Calculated properties

compound & symmetry & system & method & result \\
\hline
(110) LiPS3 surface & C2/m & d_slab = 11.3 Å & DFT (PBE) & VBM depth below vacuum 6.43 eV \\
MnFe2O4 (manganese ferrite) & I4_1/amd & tin-for-iron substitution (SnFe), substituted fraction x = 1/8 & DFT (PBE) & maximum site-projected spin moment 3.925 Bohr magnetons \\
Tl (thallium) & P6_3/mmc & - & revPBE+SOC & mean density of states in a window of roughly ±0.2 eV centred on E_F 0.379 states/eV per atom; average v_F 12.02 10⁵ m/s \\
(100) orthorhombic molybdenum digermanide surface & - & d_slab = 9.5 Å & DFT (PBE) & E_vac − E_F 4.59 eV \\
RhCo & R-3m & (11-20) surface, 6.5 Å film & DFT (PBEsol) & surface energy σ 2.60 J m⁻² \\
NbWSi4 & P21/m & (010) surface, 4.6 Å film & DFT (PBE) & mean density of states in a window of roughly ±0.2 eV centred on E_F 0.765 states/eV per atom \\
L12 Cu3Au & Pm-3m & neutral Au vacancy, 32-atom cell & r2SCAN meta-GGA & mean density of states in a window of roughly ±0.4 eV centred on E_F 0.277 states/eV per atom \\
ordered SnSe1.25S0.75 & Cm & - & PBE+D3(BJ) & average volume per atom 24.5 Å^3/atom \\
In4Y2ScAlN8 & P3m1 & - & DFT (PBEsol) & hole eff. mass (directional harmonic avg.) 0.570 mₑ \\
TiMoN2 & P-3m1 & neutral boron interstitial (B_i), 36-atom simulation cell, with respect to the elemental phases & PET-MAD-S 1.6 (machine-learned potential) & E_form 2.54 eV \\
ThSbSe & P4/nmm & neutral antimony-site vacancy (VSb), 24-atom simulation cell, with respect to the elemental phases & MACE-MPA-0 (machine-learned potential) & E_form 0.87 eV \\
Tl3SiF7 & P4/mbm & - & PET-MAD-S 1.6 (machine-learned potential) & maximum zone-centre phonon frequency ω_max of the modelled cell 728.6 cm-1 \\